Simulation summary

Within transition-state theory on HSE06-D3(BJ)//r²SCAN+rVV10, the reaction Mo(CO)6 → Mo(CO)5* + CO at a full inhibitor layer of pivalic acid (bound by tBuCOOH + OH* → C5H9O2* + H2O; 2.8 per nm²) on amorphous SiO₂ with 4.1 OH/nm² (1.45 nm² cell, gas at 10 Pa) (remark: not checked against measurements; one patch of a glass that a learned potential made; the slab has a lower form; with estimated vibrations) is found to have a log10[k(250 °C)/s⁻¹] for the adsorbed precursor state reacting of -8.0.